Computed values

Crystal & Space group & System & Theory & Remark & Result \\
\hline
Ta(HI)(NH)I2(ads) → Ta(NH)I2(ads) + HI(ads) on ε-TaN(10-11) (N termination) & - & - & RPBE//rev-vdW-DF2 & this method puts whole depositions too far uphill & ΔE_rxn (species adsorbed separately) -1.15 eV \\
pristine Au(111) & - & ordered monolayer of the phosphonic acid C6H7O3P (R-PO(OH)2 → RPO3H* + ½ H2, R = phenyl), 1-molecule cell, 3.43 molecules/nm² & rev-vdW-DF2 & this kind of calculation missed its lab check; such tilts were far too large; without the herringbone reconstruction & off-normal tilt of the molecular chains 36 ° \\
4H-carborundum & P6_3mc, #186 & complex formed by silicon-site titanium and a carbon-site vacancy, hk configuration, C(h) and Si(k) sites, total magnetic moment 0 μ_B for q = 0 and 1 μ_B for q = -1 & DFT (r2SCAN) & the spin is unsure; a lower electronic state was found; such energies were too low in their lab check & vertical emission energy for recombination of a conduction band electron with the defect in charge state 0 0.62 eV; vertical electron photoionization energy of the defect in charge state -1 1.49 eV; vertical emission energy for radiative capture of a hole by the defect in charge state -1 1.12 eV; vertical absorption energy for exciting a valence band electron to the defect at charge 0 1.99 eV \\
gaseous SiH(NiPr2)⁻ & - & doublet, anion of: (diisopropylamido)hydridosilicon & ωB97X-D3(BJ) & more diffuse functions might bind the anion more & net atomic charge of silicon in the Hirshfeld scheme -0.42 e; Hirshfeld atomic charge of the terminal H on the Si centre -0.15 e; Hirshfeld charge on the diisopropylamido ligand -0.43 e; Hirshfeld ρs(Si) 0.78; Hirshfeld spin density on the terminal H of the central Si atom 0.04; Hirshfeld spin population on the diisopropylamido ligand 0.19 \\
dissociation step *CCHC(CC)CHCHCC → *CCHCCHCHCC + *C2 on the (0001) facet of Ru & - & - & rev-vdW-DF2 & this method missed its lab check & transition-state energy relative to the adsorbed reactant 1.31 eV \\
pair of neutral F and Hf atoms in vacuum & - & head-on approach along the lowest potential curve found, at the stated c.m. energy & scalar-relativistic MP2 & not checked against measurements; lacks spin-orbit coupling, which matters here & closest-approach distance at 1 eV 1.374 Å; closest-approach distance at 3 eV 1.339 Å; closest-approach distance at 10 eV 1.247 Å; closest-approach distance at 30 eV 1.098 Å; closest-approach distance at 100 eV 0.883 Å \\
atomic N on the (0001) face of β-Si3N4 with 6.0 OH and 6.0 NH per nm² & - & adsorbate loading of 0.67 per nm² & ωB97M-V//r2SCAN+rVV10 & not checked against measurements; the surface is metastable, as it has a lower form; a bond of the surface opens & adsorption energy E_ads (negative = exothermic) -1.25 eV; adsorption energy relative to ½ N2 3.76 eV \\
cubic Mo (molybdenum) & Im-3m, #229 & (112)[-1-11] shear superimposed on a constant hydrostatic tensile stress of 2 GPa, other stress components relaxed, stress and strain relative to the hydrostatic state & RPBE & not checked against measurements & ideal shear strength (first maximum of the true stress) 14.5 GPa; engineering shear strain γm corresponding to the stress maximum 17.5 % \\
monoclinic hafnium dioxide & P2_1/c, #14 & copper at an interstitial site, spin magnetic moments of 0 and 1 μB in charge states +1 and 0, respectively & DD-r2SCAN & one charge is never the lowest (negative U); such values missed their lab check & vertical electron photoionization energy of the defect in charge state 0 2.38 eV \\
an isolated pair of neutral Na and S atoms & - & lowest electronic state found, head-on collision, by centre-of-mass energy & scalar-relativistic CCSD(T) & not checked against measurements & closest-approach distance at 1000 eV 0.3728 Å; closest-approach distance at 3000 eV 0.2286 Å \\
gaseous Mo(EtCp)H2 & - & name: (ethylcyclopentadienyl)dihydridomolybdenum & binary-encounter-Bethe (BEB) theory on Hartree-Fock orbitals with an ωB97M-V threshold & not checked against measurements; Hartree-Fock's electronic state may differ from DFT's & maximum total electron-impact ionization cross section 21.3 Å²; electron energy at the ionization cross section maximum 72 eV \\
Ge(100)-(2×1), with one Cl on each dimer atom & - & etch step (*Ge)2(*GeCl)GeCl + H(g) → (*Ge)2GeHCl + *GeCl• (H• breaking the Ge-Ge dimer bond), 1.28 nm² cell & r2SCAN+rVV10 & not checked against measurements & energy of reaction, separated reactants to product -1.46 eV \\
ferroelectric lithium metatantalate & R3c, #161 & tantalum-site yttrium & DD-RSH-CAM & - & (3+/4+) defect level above the top of the valence band 1.31 eV; (3+/4+) defect level below the bottom of the conduction band 5.32 eV; (2+/3+) defect level above the top of the valence band 1.94 eV; (2+/3+) defect level below the bottom of the conduction band 4.68 eV; (-/2+) defect level above the top of the valence band 2.13 eV; (-/2+) defect level below the bottom of the conduction band 4.49 eV \\
the aqueous cleavage of the Si-N bond of Si(OH)3-NHBH2 (a cluster model of SiBN) by acid hydrolysis with H3O⁺ & - & 3 further explicit waters, etchant at 1 mol/L, associative path & DLPNO-CCSD(T)/CBS//B3LYP-D4 plus ωB97M-V/SMD solvation & this method missed its lab check; the change with temperature is unreliable; probably too high, as the hydronium must stay beside the bond; ωB97M-V's Si-N barriers are far below those from measured etch rates & log10(k_Eyring/s⁻¹) per bond at 80 °C with 1 mol/L etchant -1.9; log10(k_Eyring/s⁻¹) per bond at 160 °C with 1 mol/L etchant -0.7 \\
bare W(110) surface & - & reaction WF5* → WF4* + F* (further dissociation; following WF6 → WF5* + F*; the grafted W is bonded to four W of the surface), 1.13 nm² surface cell & r2SCAN+rVV10 & - & TS bond length of the W–F bond that is cleaved 2.00 Å; lower bound on the magnitude of the imaginary frequency at the transition state 112 1/cm \\
regular Si-O bond near the interface of SiO2 on Si0.75Ge0.25(001) strained to Si & - & 0.6 Å into the Si0.75Ge0.25 from interface 1, total charge 0, reaction: Si-O + H2 → Si-H + H-O & r2SCAN+rVV10 & one path at one site in one model; the reactants have a lower arrangement; not checked against measurements & ETS − EIS 2.35 eV; ΔE = E_final − E_initial 1.75 eV \\
cubic BAs (boron monoarsenide) & F-43m, #216 & shear displacement of 1/2[1-10] across the (111) slip plane, shuffle plane, p-type with a carrier density of 10×10²⁰ cm⁻³ & HSE06 on r2SCAN geometries & not checked against measurements & unstable stacking-fault energy, relaxed only along the normal 3253 mJ/m² \\
clean AlN(10-10) slab & - & C atom (bonded to 2 O, and to N of the surface) of intact adsorbed CO2, coverage = 1.08/nm2 & PBEsol ΔSCF on r2SCAN+rVV10 geometries & its lab check passed, but had no case like this; less sure, as electrons probably drifted into a level that the hole pulls down & C 1s binding energy (referenced to the vacuum level of the adsorbate-free surface, calibrated to one measured line) 294.03 eV \\
step in which adsorbed Ir(CH2CHCH2)3 and adsorbed O react to give adsorbed Ir(CH2CHCH2)2(CH2CHCH) and adsorbed OH on Ir(211) & - & - & harmonic transition-state theory on rev-vdW-DF2 & this method missed its lab check on barriers & log10 of the forward rate constant in s⁻¹ at 200 °C, per site at unit coverages -7.4; log10 of the forward rate constant in s⁻¹ at 300 °C, per site at unit coverages -3.9; log10 of the forward rate constant in s⁻¹ at 400 °C, per site at unit coverages -1.5; 300 °C reverse rate constant per site at unit coverages, log10(k/s⁻¹) -8.8 \\
the aqueous oxidation of the Si-Si bond of Si(OH)F-Si on an edge of a ten-atom cage cut from silicon and capped with H, as on a (100) face (a cluster model of silicon) by H2O2 & - & 3 further explicit waters, etchant at 1 mol/L, multistep oxidation & ωB97M-V/C-PCM//B3LYP-D4 & this method missed its lab check; the change with temperature is unreliable & log10(k_Eyring/s⁻¹) per bond at 80 °C with 1 mol/L etchant -0.3 \\
cristobalite-like germanium(IV) selenide & I-42d, #122 & germanium-site yttrium & r2SCAN+rVV10 & - & distance between Y and its nearest neighbor Se in the +1 charge state 2.71 Å; Y off-site displacement, q = +1 1.89 Å; distance between Y and its nearest neighbor Se in the -1 charge state 2.72 Å; Y off-site displacement, q = -1 0.03 Å \\
zinc-blende GaAs & F-43m & Ca on Ga's site & DD-RSH-CAM & a lower state may be missing; spin-orbit coupling matters here, and is left out; may be too deep; this method missed its lab check & (-/0) defect level above the top of the valence band 0.37 eV; (-/0) defect level below the bottom of the conduction band 1.20 eV \\
(3-aminopropyl)triethoxysilane adsorbed on bare TiN(100) & - & adsorbed as the whole molecule, 0.56 per square nanometre & rev-vdW-DF2 & the same calculation in r2SCAN+rVV10 missed its lab check & adsorption energy E_ads (negative = exothermic) -2.09 eV \\
P21/c monoclinic phase of HfO2 with C dopants occupying 3.12% of cation sites & - & zero stress, one Hf31CO64 special quasirandom structure (SQS) & r2SCAN+rVV10 & - & average AIM (Bader) charge of C 2.39 e; average AIM (Bader) charge of Hf 2.72 e; average AIM (Bader) charge of O -1.36 e \\